Within PBE0-D3(BJ), the gas-phase reaction MgCp(NHtBu) → MgCp + NHtBu is found to have a Mg-N bond length to the leaving ligand in the reactant of 1.898 Å, a cumulative Wiberg-Mayer bond order of the leaving ligand to the remaining fragment of 0.45, a reciprocal of the compliance constant of the bond that breaks of 258 N/m, a net Bader charge on the leaving group in the reactant of -0.84 e and a D<sub>e</sub> (frozen fragment geometries) of 316 kJ mol⁻¹.